Computed values

## amorphous Al0.8Si0.2O0.36N0.83 on GaN
r²SCAN with hybrid band edges results
remark: a learned potential made the glass; this method failed a lab check: barrier for electrons
conduction band offset (Al0.8Si0.2O0.36N0.83 relative to GaN): 1.804 eV

## R-3c Al2O3(11-23) on Pna21 CdP2(100)
r²SCAN+rVV10 with HSE06 band edges results
hole barrier from Al2O3 into CdP2: -3.03 eV
electron barrier from CdP2 into Al2O3: 3.04 eV

## P21/c La2Si2O7(001) on P4/mmm TiAl(001)
r²SCAN+rVV10 results
remark: this method missed its lab check
bulk static εzz of the film material (z along the film normal): 10.7
electronic contribution to the film material's bulk dielectric constant along the normal: 3.27

## ScNiGa2/GaAs(110) metal-semiconductor junction
r²SCAN with HSE06 band edges results
remark: this method failed its lab check
n-type SBH: 0.43 eV
p-type SBH: 0.80 eV

## KErS2(10-14) deposited on SnSe(111) (Cmcm)
r²SCAN+rVV10 results
work per unit area to separate the interface into two free surfaces: 0.50 J/m2
minimum distance across the interface d_min: 2.66 angstrom
interface dipole: -0.59 eV

## Zr3Ir/InAlP2(110) metal-semiconductor junction
r²SCAN with HSE06 band edges results
remark: this method failed its lab check
n-type SBH: 0.87 eV
p-type SBH: 1.37 eV

## Zr(0001) on top of VB(111) (CrB type)
r²SCAN+rVV10 results
reversible work per unit area to separate the interface into two free surfaces: 4.49 J/m2
work of adhesion (capped at twice the metal surface energy): 3.90 J/m2
Young–Dupré contact angle: 0 °
equilibrium interfacial distance d0: 1.87 angstrom

## Ga0.25Al0.75As/Ga0.875Al0.125As heterostructure, (001) orientation, at the in-plane lattice constant of GaAs
HSE06 + SOC results
electron barrier from Ga0.25Al0.75As into Ga0.875Al0.125As: -0.161 eV
hole barrier from Ga0.25Al0.75As into Ga0.875Al0.125As: -0.361 eV
calculated band gap of Ga0.25Al0.75As: 1.961 eV
calculated band gap of Ga0.875Al0.125As: 1.439 eV

## Mo(110) on top of BN(0001) (layered boron nitride structure)
r²SCAN+rVV10 results
remark: this method failed its lab check
reversible work per unit area to separate the interface into two free surfaces: 1.09 J/m2
work of adhesion (capped at twice the metal surface energy): 1.09 J/m2
Young–Dupré contact angle: 132 °

## Hg0.0625Zn0.9375Te/In0.875Ga0.125As on GaSb(110)
HSE06 + SOC results
remark: this method failed a lab check: barrier for electrons
electron barrier from Hg0.0625Zn0.9375Te into In0.875Ga0.125As: -1.505 eV

## KTaO3/CaHfO3 heterostructure, (001) orientation, at the in-plane lattice constant of CaHfO3
a dielectric-dependent hybrid + SOC results
remark: this method failed a lab check: barrier for electrons
electron barrier from KTaO3 into CaHfO3: 2.664 eV

## BiNbO4(100)/RbHoSe2(10-14)
r²SCAN+rVV10 with HSE06 band edges results
remark: 4f levels left out
hole barrier from BiNbO4 into RbHoSe2: -2.54 eV
electron barrier from RbHoSe2 into BiNbO4: -0.96 eV

## 4H-SiC channel with an amorphous Ca2Sc2O5 dielectric
r²SCAN with hybrid band edges results
remark: a learned potential made the glass; this method failed a lab check: barrier for electrons
conduction band offset (Ca2Sc2O5 relative to 4H-SiC): 0.27 eV

## largely disordered CaSr/amorphous ZrO2 interface
r²SCAN with HSE06 band edges results
remark: a learned potential made the glass; doubtful
p-type SBH: 4.437 eV

## bilayer with HgI2 on top of Sb2Te2Se
HSE06 with r²SCAN's spin-orbit shift results
calculated band gap of Sb2Te2Se: 0.762 eV
calculated band gap of HgI2: 2.560 eV

## LaPd3(110) deposited on tetragonal HfO2(100)
r²SCAN+rVV10 results
remark: this method failed a lab check: work of separation
work per unit area to separate the interface into two free surfaces: 1.46 J/m2

## amorphous Ba0.7Nb0.3O1.45 on GaN
dielectric-dependent PBE0 results
remark: a learned potential made the glass
calculated insulator bandgap Eg: 5.076 eV

## MoS2 monolayer in contact with Pt(111)
r²SCAN+rVV10 with HSE06 band edges results
remark: this method failed a lab check: a barrier's change between two contacts, against spectra
n-type SBH: 0.896 eV
p-type SBH: 1.181 eV

## Bi2Ti4O11(100) deposited on Ge2Sb2Te5(0001)
r²SCAN+rVV10 results
work per unit area to separate the interface into two free surfaces: 0.18 J/m2
minimum distance across the interface d_min: 3.11 angstrom
interface dipole: 0.07 eV

## Cr3C(010) deposited on SrCN2(11-20)
r²SCAN+rVV10 results
minimum distance across the interface d_min: 1.92 angstrom
interface dipole: 2.63 eV

## TiSb2(110) deposited on BaAg2(011)
r²SCAN+rVV10 results
work per unit area to separate the interface into two free surfaces: 1.29 J/m2
minimum distance across the interface d_min: 2.67 angstrom
contact potential difference: 2.35 eV

## crystalline Ti3W/amorphous HfSiO4 interface, interfacial oxygen 2 nm⁻²
r²SCAN with HSE06 band edges results
remark: a learned potential made the glass; doubtful
p-type SBH: 4.779 eV

## SrCaGe(100) deposited on ZnTe(110)
r²SCAN+rVV10 results
work per unit area to separate the interface into two free surfaces: 1.30 J/m2
minimum distance across the interface d_min: 2.29 angstrom
interface dipole: -2.36 eV

## Pb(001) on LiNbO3(11−20) (lithium niobate structure)
r²SCAN+rVV10 results
equilibrium interfacial distance d0: 2.65 angstrom

## Pt6Si5(001) deposited on SrTa4O11(11-20)
r²SCAN+rVV10 results
minimum distance across the interface d_min: 1.63 angstrom
interface dipole: 0.09 eV

## Nb3Al2C(100) deposited on CrB(010)
r²SCAN+rVV10 results
work per unit area to separate the interface into two free surfaces: 4.41 J/m2
minimum distance across the interface d_min: 1.99 angstrom
contact potential difference: -0.21 eV

## Pm-3m HoRh(100) on Cmc21 Bi2SiO5(100)
r²SCAN+rVV10 with HSE06 band edges results
remark: this method failed a lab check: a barrier's change between two metals on one substrate; 4f levels left out
p-type SBH: 2.40 eV

## InGaSb2(001) [zincblende (100)]/AlSb(100), coincidence cell 2
r²SCAN+rVV10 with dielectric-dependent hybrid r²SCAN band edges results
remark: not checked against measurements
hole barrier from InGaSb2 into AlSb: 0.63 eV
electron barrier from AlSb into InGaSb2: -0.99 eV

## Tl(0001) on SnO2-ended BaSnO3(001) (cubic perovskite structure)
r²SCAN+rVV10 with HSE06 band edges results
n-type SBH: -0.14 eV

## K3AuO(110) contacted by Sn(101)
r²SCAN+rVV10 with HSE06 band edges results
remark: this method failed a lab check: a barrier's change between two metals on one substrate
n-type SBH: 0.04 eV
p-type SBH: 1.37 eV

## largely disordered Hf3Pt/amorphous ZrO2 interface, interfacial oxygen 2 nm⁻²
r2SCAN results
remark: a learned potential made the glass; this method failed its lab check
effective metal work function: 3.734 eV

## AlF3(0001)/BaAgSb(0001)
r²SCAN+rVV10 with HSE06 band edges results
hole barrier from AlF3 into BaAgSb: -8.34 eV
electron barrier from BaAgSb into AlF3: 2.05 eV